DFT results

crystal & system & theory & remark & result \\
\hline
N-for-Ge/Si substitution at the NiSi0.5Ge0.5(010)/Si0.5Ge0.5(001) heterointerface & 1.62×10¹⁴ per cm² & DFT (r2SCAN) & another sort of site lies lower; a lone dopant may differ; an idealized interface; this method failed its lab check & Φ_Bn 0.50 eV; hole barrier height 0.10 eV \\
cubic SrO(100)/cubic ScNiSb(110) stack & - & r²SCAN+rVV10 & - & ideal work of separation (W_sep) 0.94 J/m2; closest atomic contact across the interface 2.02 Å; interface dipole -2.63 eV \\
YNi on CdZnTe2(001) & - & r²SCAN with HSE06 band edges & this method failed its lab check & n-type Schottky barrier 0.36 eV; p-type Schottky barrier 1.12 eV \\
Au(111)/ML GaTe contact & - & r²SCAN+rVV10 & - & ideal work of separation (unrelaxed) 0.641 J/m2; sheet-to-surface distance 2.777 Å; work function Φ of the contact 5.117 eV; vacuum level change (sheet-covered minus bare surface) -0.963 eV \\
cubic Al(111)/triclinic In4Sn3O12(001) interface & - & r²SCAN+rVV10 with HSE06 band edges & this method failed a lab check: a barrier's change between two metals on one substrate & n-type Schottky barrier -0.60 eV; p-type Schottky barrier 3.38 eV \\
ScGa2/4H-SiC(000-1) contact & - & r²SCAN with HSE06 band edges & this method failed its lab check & n-type Schottky barrier 1.36 eV; p-type Schottky barrier 1.78 eV \\
TiN(111) contact to Si(111) with aluminum substituted for silicon at the interface & 1.95×10¹⁴ per cm² & DFT (r2SCAN) & a lone dopant may differ; an idealized interface; this method failed its lab check & Φ_Bn 0.24 eV; hole barrier height 0.54 eV \\
cubic TiW(110) [bcc (110)]/monoclinic HgCdO2(100) stack & - & r²SCAN+rVV10 & - & closest atomic contact across the interface 1.81 Å; interface dipole -0.02 eV \\
F-43m ScNiSb(110) on P63/mmc ScAl3C3(0001) & - & r²SCAN+rVV10 with HSE06 band edges & - & E_v(ScNiSb) - E_v(ScAl3C3) 0.45 eV; E_c(ScNiSb) - E_c(ScAl3C3) 0.08 eV \\
CuPd(110) on BaO-ended BaSnO3(001) (cubic perovskite structure) & - & r²SCAN+rVV10 with HSE06 band edges & - & n-type Schottky barrier 0.22 eV \\
SiO2(amorphous)/HfO2(largely crystalline) with a layer of 75% Th–25% Mg mixed oxide & - & DFT (r2SCAN) & a learned potential made the glass & Vth change -0.426 V; thickness gain 2.753 Å; ΔE per cation vs. crystalline oxide 0.479 eV \\
V2C/H-terminated diamond(100) contact & - & DFT (r2SCAN) & - & specific interface energy γ_i 2.66 J/m2 \\
rhombohedral KLaTe2(10-14)/tetragonal Ba2ZnN2(001) stack & - & r²SCAN+rVV10 & - & ideal work of separation (W_sep) 0.72 J/m2; closest atomic contact across the interface 2.19 Å; interface dipole 1.89 eV \\
film of cubic Ge(110) on tetragonal ZnSiAs2(110) & - & r²SCAN+rVV10 with HSE06 band edges & not checked against measurements & E_v(Ge) - E_v(ZnSiAs2) 0.84 eV; E_c(Ge) - E_c(ZnSiAs2) -0.18 eV \\
P63/mmc Mg(10-11) on R-3c InBO3(10-14) & - & r²SCAN+rVV10 & - & closest atomic contact across the interface 1.94 Å; interface dipole -0.39 eV \\
amorphous Al0.5B0.5O0.33N0.78 on GaN & - & DFT (r2SCAN) & a learned potential made the glass & density of the dielectric 2.506 g/cm³; optical dielectric constant of the insulator 3.417 \\
hexagonal LaCu2(0001)/tetragonal SrO2(001) interface & - & r²SCAN+rVV10 with HSE06 band edges & this method failed a lab check: a barrier's change between two metals on one substrate & n-type Schottky barrier 1.32 eV; p-type Schottky barrier 3.39 eV \\
Pm-3m ZrRu(100) on R-3c Ga2O3(01-12) & - & r²SCAN+rVV10 with HSE06 band edges & this method failed a lab check: a barrier's change between two metals on one substrate & n-type Schottky barrier 0.76 eV; p-type Schottky barrier 3.88 eV \\
LaSn3/InAlAs2(001) contact & - & DFT (r2SCAN) & - & specific interface energy γ_i 0.14 J/m2 \\
Re(0001)/ML α-In2Se3 (octahedral In down) contact & - & r²SCAN+rVV10 with HSE06 band edges & the sheet didn't stay whole; this method failed a lab check: a barrier's change between two contacts, against spectra & n-type Schottky barrier -0.089 eV; p-type Schottky barrier 1.627 eV \\
film of cubic ZnS(110) on tetragonal CuAlS2(110) & - & hybrid DFT (HSE06) & - & E_v(ZnS) - E_v(CuAlS2) -0.72 eV \\
I-42d MgGeAs2(110) on P-4m2 AlInP2(100) [zincblende (110)] & - & r²SCAN+rVV10 with dielectric-dependent hybrid r²SCAN band edges & not checked against measurements & E_v(MgGeAs2) - E_v(AlInP2) 0.34 eV; E_c(MgGeAs2) - E_c(AlInP2) -0.35 eV \\
amorphous Al0.5Hf0.5O1.27N0.32 on GaN & - & DFT (r2SCAN) & a learned potential made the glass & density of the dielectric 6.585 g/cm³; optical dielectric constant of the insulator 3.885 \\
Sr-terminated SrZrO3(101) covered by Na(110) & - & r²SCAN+rVV10 & this method failed a lab check: a work of adhesion's change between two substrates & separation work 0.60 J/m2; interfacial work of adhesion (bounded above by 2γ of the metal) 0.53 J/m2; contact angle θ 0 degrees \\